Computed values

r2SCAN+rVV10 with HSE06 band edges predicts that Bi2Se3/HfSeS bilayer (remark: this method failed a lab check: barrier for holes) has a hole barrier from the lower sheet into the upper of 0.198 eV.